Computed values

Crystal; Space group; Case; Functional; Result
V4S3O3; C2; -; PET-OMat-S (machine-learned potential); mean atomic volume 15.5 Å³ per atom
Mg3BN3; P4/mmm; -1% biaxial strain in the (001) plane; HSE06 hybrid DFT; calculated E_gap 1.36 eV